Computed values

compound  symmetry  case  method  result
HfGe<sub>11</sub>S<sub>24</sub>  P2  -  r²SCAN+rVV10  total magnetic moment per atom 0.0 μB per atom
Si<sub>5</sub>C<sub>5</sub>H<sub>2</sub>  P3m1  -  r²SCAN+rVV10  calculated band-gap energy 2.3 eV
SnGe<sub>2</sub>O<sub>6</sub>  P4<sub>2</sub>/mnm  -  HSE06  calculated band-gap energy 3.2 eV
CsLa<sub>3</sub>Hf<sub>4</sub>Sb<sub>2</sub>Te<sub>2</sub>O<sub>24</sub>  P-3  -  r2SCAN  bulk modulus B 89 GPa
Na<sub>7</sub>Li  P4/mmm  (112) facet  r2SCAN  WF 2.9 eV
Sr<sub>2</sub>CrWO<sub>6</sub> double perovskite  I4/m  (112) facet  r2SCAN  surface formation energy 1.2 J/m²
PdSn<sub>4</sub>  P3<sub>1</sub>21  (01-12) facet  r2SCAN  WF 4.3 eV
CdSiAsP  I2<sub>1</sub>2<sub>1</sub>2<sub>1</sub>  -  r²SCAN+rVV10  bulk modulus B 78 GPa
Ir<sub>2</sub>Ga<sub>2</sub>Sn  Pcca  (010) facet  r2SCAN  surface formation energy 1.5 J/m²
Li<sub>3</sub>Al<sub>2</sub>H<sub>9</sub>  P6<sub>3</sub>/m  -  HSE06  calculated min. direct gap 4.76 eV
Sc<sub>17</sub>Zr<sub>18</sub>Re  C2  -  PBEsol  formation energy 0.0 eV atom⁻¹
Hf<sub>3</sub>Pb<sub>2</sub>CN  P2<sub>1</sub>/m  -  r2SCAN  mass per unit volume 12.14 g/cm3; energy relative to competing phases 62 meV/atom; energy of cohesion 6.20 eV atom⁻¹; density of states at the Fermi level 0.22 per eV per atom
TiTaN<sub>3</sub>  Cmcm  (112) facet  PBEsol  surface formation energy 1.4 J/m²
CrZr2V2O12  Pbcn  -  r2SCAN  formation energy -2.8 eV atom⁻¹
V<sub>2</sub>Mo<sub>2</sub>O<sub>11</sub>  P-1  -  r2SCAN  shear modulus G 43 GPa; Young's modulus E 109 GPa
NaSr<sub>4</sub>SiS<sub>4</sub>  C2  -  r²SCANh  volume 27 Å^3/atom